Within r²SCAN+rVV10, a cubic lithium bromide (110)/orthorhombic calcium orthostannate (101) junction is found to have a work of separation of 0.868 J/m2, a minimum interfacial distance of 1.88 Å and a dipole-induced potential shift at the interface of 1.14 eV. Within r²SCAN+rVV10, a cubic cobalt disilicide (110)/hexagonal copper(I) iodide (11-20) junction (remark: this method failed a lab check: work of separation) is found to have a work of separation of 1.07 J/m2.